Calculated properties

When a (010)-oriented surface of ReCoP [Pnma] (3.8 Å thick film) is calculated with PBE, the mean density of states in a window of roughly ±0.2 eV centred on E_F is 1.029 states/eV per atom. When MoN [P63/mmc] is calculated with vdW-DF-cx, the mean density of states in a window of roughly ±0.2 eV centred on E_F is 0.392 states/eV per atom. We ran PBEsol on a (110) film of IrAl (about 11 Å thick, with W for the outermost Al) and found that its mean density of states in a window of roughly ±0.2 eV centred on E_F is 0.656 states/eV per atom. We ran PBEsol on the (010) surface of PdPt5Ge3 [Amm2] (5.9 Å film) and found that its mean density of states in a window of roughly ±0.2 eV centred on E_F is 0.405 states/eV per atom. We ran rev-vdW-DF2 on a two-dimensional structure of 1T-PtSe2 [P-3m1] (5L) and found that its mean density of states in a window of roughly ±0.2 eV centred on E_F is 0.192 states/eV per atom. When rock-salt HfC is calculated with LDA, the mean density of states in a window of roughly ±0.2 eV centred on E_F is 0.146 states/eV per atom. When a (100)-oriented surface of Ba3SrBi2 [Immm] (8.0 Å thick film) is calculated with PBE, the mean density of states in a window of roughly ±0.2 eV centred on E_F is 0.690 states/eV per atom. We ran PBE+D3(BJ) on MoReS4 [Pm] and found that its mean density of states in a window of roughly ±0.2 eV centred on E_F is 0.470 states/eV per atom. When the (110) surface of B2 CoTi [Pm-3m] (4.2 Å film) is calculated with r2SCAN (remark: doubtful), the mean density of states in a window of roughly ±0.2 eV centred on E_F is 0.722 states/eV per atom, the spin polarisation near the Fermi level is 19.50 % and the max. atomic spin moment m_s is 1.049 μB. When MoRu [P-6m2] is calculated with LDA, the mean density of states in a window of roughly ±0.2 eV centred on E_F is 0.895 states/eV per atom and the Fermi velocity averaged over the Fermi surface is 5.157 10⁵ m/s. When a (110)-oriented surface of cubic ZrN (8.1 Å thick film) is calculated with PBEsol, the mean density of states in a window of roughly ±0.2 eV centred on E_F is 0.526 states/eV per atom. When a (001)-oriented surface of MoCrSi2 [P21] (14.1 Å thick film) is calculated with LDA, the mean density of states in a window of roughly ±0.2 eV centred on E_F is 0.847 states/eV per atom. We ran MS2 on a (11-20)-oriented surface of AlB2-type VB2 (6.0 Å thick film) and found that its mean density of states in a window of roughly ±0.2 eV centred on E_F is 0.346 states/eV per atom. When a (010)-oriented surface of Hf2TiC3 [Immm] (6.8 Å thick film) is calculated with WC, the mean density of states in a window of roughly ±0.2 eV centred on E_F is 0.168 states/eV per atom. When a (001)-oriented surface of PdNiGeSi [P21] (11.1 Å thick film) is calculated with PBEsol, the mean density of states in a window of roughly ±0.2 eV centred on E_F is 0.516 states/eV per atom. We ran LDA on a sheet of 4Hc-TaSe2 [P63mc] (1 layer) and found that its mean density of states in a window of roughly ±0.2 eV centred on E_F is 0.821 states/eV per atom.